Computed values

Q: What does r2SCAN give for NaTiSe2 in R-3m (remark: the magnetic order is undecided)?
A: The magnetic moment per atom is 0.0 μ_B/atom.

Task: estimate the r2SCAN+rVV10 result for KCuSc2Se4 in Cmcm.
Answer: magnetic moment per atom 0.0 μ_B/atom